a-InGaZnO4 at a low density of 4.75 g/cm³, Zn atom (bonded to 4 O at 1.91 to 2.15 Å), defect-free, quenched sample 2
functional: r²SCAN with semicore states
remark: such values missed their lab check; a learned potential made the glass
⁶⁷Zn NQCC (C_Q): 45.8 MHz